Computed values

[HSE06] Y replacing Hf in the TiN(001)/m-HfO₂(010)/TiN(001) stack with 3.7 additional O per square nanometre, 2.8 Å from the electrode's outer plane at interface 1, at a site bonded to 6 O, 9.4×10¹³ per cm² (remark: one site in one model): number of Bader electrons that the electrode gains from the defect = -0.29, Bader charge of the Y atom = 2.27 e
[r2SCAN] O vacancy in an Mo(110)/monoclinic HfO₂(010)/Mo(110) stack, 4.1 Å from the electrode's outer plane at interface 2, in the monoclinic HfO2, at a site bonded to 4 Hf, 9.4×10¹³ per cm² (remark: one site in one model; only metastable here): number of Bader electrons that the electrode gains from the defect = 0.03, shortest distance across the vacancy, Hf-Hf = 3.29 Å
[HSE06] N_i in an a-ZrO₂ stack between TiN(001) electrodes with 5.2 O/nm² in excess, 0.9 Å from the electrode's outer plane at interface 1, 8.6×10¹³ per cm² (remark: one site in one model): number of Bader electrons that the electrode gains from the defect = -0.98, Bader charge of the N atom = -1.04 e
[HSE06] H interstitial in an a-HfO₂/a-SiO₂ stack sandwiched between TiN(001) electrodes, with an excess of 1.7 O atoms per nm², 4.0 Å from the electrode's outer plane at interface 1 (with the amorphous HfO2), in the amorphous HfO2, 8.6×10¹³ per cm² (remark: one site in one model): number of Bader electrons that the electrode gains from the defect = -0.44, length of the H atom's shortest bond, to Hf = 1.870 Å, Bader charge of the H atom = -0.52 e